Within LAK on r²SCAN geometries, an O atom (bonded to 2 In and 1 Ga; 3.93 Å from the defect) at interstitial H (charge -1; as a hydroxyl; nearest metals Zn at 2.3 Å, In at 2.5 Å, Zn at 2.6 Å, In at 2.8 Å and In at 2.8 Å) in amorphous indium gallium zinc oxide with an atomic ratio of In:Ga:Zn = 2:1:3 (remark: such values missed their lab check; a learned potential made the glass; it may ionize in a larger cell; metals trap two of the electrons, and in HSE06 such forms are almost never as stable as charge +1) is found to have a ¹⁷O C_Q of 3.75 MHz.
An O atom (bonded to 1 In and 2 Ga; 2.43 Å from the defect) at interstitial H (charge +1; as a hydroxyl; nearest metals Ga at 2.3 Å, Ga at 2.4 Å, In at 2.5 Å, Ga at 3.0 Å and In at 3.0 Å) in amorphous In-Ga oxide (In:Ga = 1:2) was studied in HSE06 on r²SCAN geometries (remark: such values missed their lab check; a learned potential made the glass; the sign means little, as η is near 1), where its ¹⁷O C_Q equals 3.15 MHz.
An O atom (bonded to 4 Zn; 3.91 Å from the defect) at interstitial H (charge -1; as H on metal; nearest metals Zn at 1.7 Å, In at 1.9 Å, Zn at 2.2 Å, Zn at 3.3 Å and In at 3.5 Å) in amorphous indium gallium zinc oxide with an atomic ratio of In:Ga:Zn = 5:1:6 was studied in HSE06 on r²SCAN geometries (remark: such values missed their lab check; a learned potential made the glass; usually not the lowest form at this charge), where its ¹⁷O C_Q equals 2.47 MHz.
An O atom (bonded to 1 Ga and 3 Zn; 3.96 Å from the defect) at an O vacancy (charge 0; the missing O was bonded to 2 Ga and 1 Zn; nearest metals Zn at 1.4 Å, Ga at 1.7 Å, Ga at 3.0 Å, Ga at 3.1 Å and Ga at 3.4 Å) in a-GaZnO (Ga:Zn = 1:1) was studied in r2SCAN (remark: such values missed their lab check; a learned potential made the glass), where its ¹⁷O C_Q equals -2.54 MHz and its asymmetry η<sub>Q</sub> of the quadrupole coupling tensor equals 0.62.